Calculated properties

| Compound | Space group | System | Method | Remark | Result |
|---|---|---|---|---|---|
| short-circuited Mo(110)/Hf0.5Zr0.5O2(001)/Mo(110) capacitor with a polar Pca2_1 film | - | 8 cation planes thick, ordered alloy, bcc Mo strained to fit the film, single domain, polarization counted from cubic fluorite, with In in place of all the outermost cations and 1/2 O removed for each outermost cation at its top interface, polarized away from the top interface | r²SCAN+rVV10 | not checked against measurements; an interface reacted | shift in the top-electrode electron injection barrier, referenced to the stoichiometric interface 1.75 eV |
| ordered Hf0.5Zr0.5O2 | Pc, monoclinic | complex of W on the Hf site and an O interstitial, polar orthorhombic phase, Hf and Zr in alternate (001) planes, charge +1, spin 1/2, about C1 symmetry, nucleus: O with 1 W at 1.91 Å, 1 O at 1.97 Å, 1 Hf at 2.18 Å and 1 Zr at 2.46 Å, part of the defect, 1.97 Å from the atom with the most spin | HSE06 hybrid DFT | this charge is never the stable one; the sign means little, as η is near 1 | ¹⁷O NQCC 4.28 MHz; asymmetry parameter of the electric-field-gradient (EFG) tensor 0.94 |
| surface step Ti(CH3)Cl3* + SiCl3* → Ti(CH3)Cl2* + SiCl4* at the Si-terminated (021) surface of C49-phase TiSi2 (axes a < c < b) | - | - | r²SCAN+rVV10//rev-vdW-DF2 | this method puts whole depositions too far uphill; an adsorbed state has a lower form, perhaps behind a barrier; the surface itself rearranges | reaction energy at infinite separation of the adsorbed species -0.31 eV |
| Co | P63/mmc, hexagonal | unsupported Ø 1.52 nm nanowire with [2-1-10] axial orientation, made, 43 atoms in one repeat length | DFT (PBEsol) | a lower magnetic state may have been missed | largest local magnetic moment on any atom 1.78 μB; minimum atomic magnetic moment m_min (negative when opposite to the largest moment) 1.51 μB; net total of the atom-resolved magnetic moments (43-atom cell) 70.66 μB |
| monoclinic ZrO2 | - | Os on the Zr site, net charge -2 e | r2SCAN meta-GGA | such values missed their lab check | O 1s initial-state CLS (binding-energy scale, perfect-crystal reference) of one atom at a distance of 2.0 Å from the defect centre 0.08 eV; initial-state O 1s core-level shift (CLS, binding-energy scale) from the perfect lattice for one atom in the shell 2.1 Å from the defect center, ranked 3rd of the shell's 3 site classes by decreasing value -0.36 eV; initial-state ΔE_B(O 1s) w.r.t. perfect crystal (one atom at r = 2.1 Å from defect center, 2nd highest value of 3 site types at this r) -0.09 eV; oxygen 1s initial-state core-level shift (CLS) in binding energy with respect to the pristine crystal, for the one atom with the highest value among 3 inequivalent types 2.1 Å from the center of the defect 0.11 eV; O 1s initial-state CLS (binding-energy scale, perfect-crystal reference) of one atom at a distance of 2.2 Å from the defect centre -0.36 eV; O 1s initial-state CLS (binding-energy scale, perfect-crystal reference) of one atom at a distance of 2.3 Å from the defect centre -0.51 eV |
| the aqueous cleavage of the Ge-O bond of Ge(SiH3)3-OH (a cluster model of SiGe) by HF2⁻ | - | 3 further explicit waters, etchant at 1 mol/L, associative path | r²SCAN-D4/SMD//B3LYP-D4 | this method missed its lab check; no saddle was found, so a constrained structure stands in for it | G_rel(TS2) at 25 °C (Ge–O bond rupture, isolated reactants = 0) 31.8 kJ mol⁻¹ |
| bare GaAs(110) following fluorine adsorption, 22.2 × 10¹⁴ cm⁻² F added | - | removal of one surface atom as AsF3(g), surface area of 1.35 nm² per cell | r²SCAN+rVV10 | not checked against measurements; a rebuilt layer, which a real surface needn't reach; an upper bound | removal energy at the easiest site found, with any ligands taken from the surface 2.64 eV |
| amorphous In-Ga oxide (In:Ga = 2:1) | - | In atom (bonded to 5 O at 2.05 to 2.34 Å), defect-free, quenched sample 3 | LAK on r²SCAN geometries | such values missed their lab check, which had only other elements; a learned potential made the glass | QCC C_Q for In-115 -259 MHz |
| GaN | - | complex of P on the N site and a Ga-site vacancy, net magnetization 1 μB (q = -2), 0 μB (q = -3) | HSE06 + one-dimensional multiphonon theory | the same atoms are lower as another defect; such values missed their lab check badly, and real capture can be far faster | electron capture cross-section σ_n at 300 K via direct multiphonon emission, defect charge q = -2 before capture 8.1e-20 cm²; electron capture cross-section σ_n at 150 K via direct multiphonon emission, defect charge q = -2 before capture 1.3e-20 cm²; electron capture cross-section σ_n at 450 K via direct multiphonon emission, defect charge q = -2 before capture 1.7e-19 cm²; electron capture coefficient C_n at 300 K by direct multiphonon capture, initial charge state -2 2.1e-12 cm³/s; activation energy of the electron capture cross-section near 300 K, charge state -2 0.05 eV |
| aqueous oxidation of the Si-Si bond of SiF3-SiH2PH2 (a cluster model of phosphorus-doped silicon) by H2O2 | - | with 3 extra water molecules treated explicitly, 1 mol L⁻¹ etchant, oxidation via a multistep mechanism | ωB97M-V/SMD//B3LYP-D4 | this method missed its lab check; the change with temperature is unreliable | ΔG‡ at 80 °C (maximum rise in G from the reactants or any prior minimum) 71.4 kJ mol⁻¹; lg(k/s⁻¹) per bond from Eyring theory at 80 °C and c(etchant) = 1 mol/L 2.3 |
| corundum-type Ga2O3 | - | Zn on the Ga site, net charge: +1, number of unpaired electrons: 2 | PBEsol (partly with r²SCAN force constants) + T-matrix | not checked against measurements; the defect's scattering is probably a little low; a charged defect's resonance can depend on the cell's size; leaves out scattering by the defect's spin or reorientation; the change in the bonds probably reaches beyond the atoms calculated; sensitive to a small gap between the defect's levels | lowest resonance frequency of phonon scattering from scattering phase shifts, sharp and broad resonances alike 3.9 THz |
| wurtzite ZnS with Cd on 50% of the cation sites | - | stress-free, one quasi-random Zn24Cd24S48 cell, single domain | r²SCAN+rVV10 | not checked against measurements | piezoelectric coefficient e33 0.39 C m⁻²; piezoelectric coefficient e31 -0.23 C m⁻²; piezoelectric coefficient e15 -0.19 C m⁻²; piezoelectric stress constant e31,f of a clamped thin film -0.39 C m⁻² |
| bilayer of GaSe-type Ga2SeTe (Se-Ga-Ga-Te from the bottom) in AbbA AccA stacking | - | stacking listed bottom to top, anions in uppercase | rev-vdW-DF2 | not checked against measurements; sensitive to the choice of valence shells | E − E(AbbA BaaB) 74.38 meV per unit cell; interlayer distance between facing atomic planes 4.026 Å |
| amorphous In-Ga-Zn-O (In:Ga:Zn = 1:2:1) | - | In atom (neighbours O at 2.02, 2.14, 2.16, 2.21 and 2.25 Å; nearest metal Ga at 3.27 Å), defect-free, melt-quenched sample 6 | r2SCAN meta-GGA | not checked against measurements; a learned potential made the glass | ΔE_B(In 1s, initial state) with respect to the pristine-film In average 0.01 eV |
| the gas-phase abstraction Ni(dmap)2 + CH3 → Ni(CH3N(CH2)CH2CH(CH3)O)(dmap) + CH4 | - | dmap: 1-dimethylamino-2-propoxide | ωB97X-D3(BJ) | - | r_C–H (new bond in product 2) 1.10 Å; Mayer bond order of the new C-H bond in the second product 1.00; Hirshfeld charge on C in the second product -0.17 e |
| amorphous Ga-Zn oxide (Ga:Zn = 1:5) | - | O atom (neighbours Zn at 1.95 Å (which has 4 O), Zn at 1.96 Å (3 O), Zn at 2.00 Å (3 O), Zn at 2.02 Å (4 O); 2.86 Å from the defect) at an O vacancy holding one H (charge 0; as H on metal; the missing O was bonded to 5 Zn; nearest metals Zn at 2.0 Å, Zn at 2.2 Å, Zn at 2.2 Å, Zn at 2.4 Å and Zn at 2.5 Å) | HSE06 on r²SCAN geometries | not checked against measurements; a learned potential made the glass; it may ionize in a larger cell; this form is never the stable one in HSE06 | ¹⁷O isotropic hyperfine coupling constant -89.0 MHz; principal value of A(¹⁷O) with the smallest magnitude -83.0 MHz; oxygen-17 principal hyperfine parameter A of intermediate magnitude -83.0 MHz; principal ¹⁷O HFCC (largest in magnitude) -102 MHz |
| Al(CH3)2Cl* dissociation to Al(CH3)2* and Cl* on the Al/Ir-terminated IrAl(110) surface at a preadsorbed F coverage of 9.8 nm⁻² | - | in-plane cell area 1.02 nm² | rev-vdW-DF2 | this method missed its lab check on clean surfaces' barriers; the surface itself rearranges; the layer rearranges into a higher form than its reference, and a lower one may exist; an adsorbed state may be short-lived; it may split as it lands; the layer has a lower arrangement that the search missed; the saddle has no imaginary mode on a rigid slab; the search may have missed a lower arrangement of the layer; may include a further rebuilding of the surface | barrier height from the adsorbed reactant to the transition state 0.06 eV |
| wurtzite Al0.67Sc0.33N(0001) film sandwiched between two Mo(110) electrodes under short-circuit boundary conditions | - | 8 cation planes thick, ordered alloy with zigzag chains of the rarer cation, bcc Mo strained to fit the film, single domain, with Ga in place of all the outermost cations at its top interface, polarized toward the top interface, at the interface that the polarization points toward | r²SCAN+rVV10 | not checked against measurements | interplanar distance from the film's interfacial cation layer to the nearest electrode plane 2.45 Å; corrugation of the electrode plane nearest the film 0.53 Å; Bader charge per unit area of the electrode half nearer the interface 0.57 e/nm²; average atoms-in-molecules (AIM) charge q(N) of the film's outermost nitrogen -1.69 e; maximum vertical offset Δz of the film's N from its outermost cations (positive toward the electrode) -0.37 Å |
| ZrSi2 | Cmcm | dissolved Cd, rich limits set by the pure elements or spontaneous vacancies, ignoring other compounds | RPBE on r²SCAN geometries | the same calculation in r2SCAN missed its lab check | equilibrium activation energy Q for diffusion via Si vacancies in the Zr-rich limit, measured from its lowest-energy site 1.20 eV; Si-rich equilibrium activation enthalpy of diffusion via V_Si, with its most stable site as the zero of energy 2.03 eV |
| OH-terminated α-cristobalite SiO2(101) with 4.9 single Si-OH groups per nm² | - | band of the antisymmetric C-H stretch of CH3 bonded to Si (4 modes per cell) at the reacting site after the step O-H* + SiMe3(NC4H8) → O-SiMe2(NC4H8)* + CH4, in-plane cell area of 1.6 nm² | DFT (PBEsol) | not checked against measurements; the product may have lower forms; rough, from few k-points | in-plane infrared intensity I_x + I_y per cell 9.1 km/mol |
| a-SiBCN (8 at.% H, Si28B24N54C8H10 supercell) | - | one NO molecule, at one cell's bottleneck, in a ring of 2 Si, 5 B, 2 C and 5 N atoms, centred 1.23 Å from the nearest atom of the undisturbed glass, closest contact O to H 1.81 Å | PBE0-D3(BJ) on r²SCAN+rVV10 geometries | not checked against measurements; the glass is a bond-switching model; the search can miss sites where the gas takes an electron or reacts; for the intact gas, which may also react with the glass | gas permeation barrier, taken as the maximum insertion energy along the easiest path through the glass with respect to the free gas 1.52 eV; overall diffusion barrier along the optimal minimum-energy path (MEP) through the glass, referenced to the lowest-energy site 1.84 eV |
| InGaZnO4 | P2/m, monoclinic | complex of Li on the Zn site and Zn on the Ga site, Ga and Zn ordered in rows, charge -1, spin 1/2, about C1 symmetry, nucleus: Zn with 5 O at 1.98 to 2.24 Å, part of the defect, 2.01 Å from the atom with the most spin | r²SCAN on HSE06 geometries | - | C_Q(⁶⁷Zn) 7.95 MHz; atomic spin population (Voronoi partitioning) -0.001 electrons |
| pristine Ge(100) in the p(2×2) asymmetric-dimer structure | - | band of the rock of CH3 bonded to C (mixed with the skeletal bend at N bonded to two C and Hf; skeletal bend at Hf bonded to two Ge and three N; the 3rd highest in wavenumber of 3 such; one mode per cell) at the reacting site after the step Hf(NEtMe)4 → Hf(NEtMe)3* + NEtMe*, in-plane cell area of 1.3 nm² | DFT (PBEsol) | not checked against measurements; another conformer than in r2SCAN+rVV10; the product may have lower forms; rough, from few k-points | in-plane infrared intensity I_x + I_y per cell 89 km/mol |
| boron phosphide layer on WSSe (Se bottom, W middle, S top) in AbA Ba stacking | - | stacking order: bottom → top, anions: uppercase, in-plane lattices: strained to match | DFT-LDA | not checked against measurements | interlayer distance between facing atomic planes 3.377 Å; potential step (top vacuum minus bottom vacuum) -619.2 mV; interlayer shear mode of rigid layers 12.9 cm-1; rigid-layer breathing mode frequency 49.8 cm-1 |